(001)-oriented anatase TiO2 after surface hydroxylation (4.7 × 10¹⁴ terminal OH groups/cm²), surface Ti atom (bonded to 5 O, and to O of the adsorbate; 1.5 Å below the adsorbate-free surface's top heavy atom) beside adsorbed atomic O, at a coverage of 0.78/nm² | PBEsol ΔSCF on r²SCAN+rVV10 geometries (remark: the real surface's full reconstruction is left out; its calibration, in a metal, may not carry over; a bond of the surface opens; less sure for a transition metal in a compound) | core-level Ti 2p3/2 binding energy (from the vacuum level of the adsorbate-free surface, calibrated to one measured line) 462.73 eV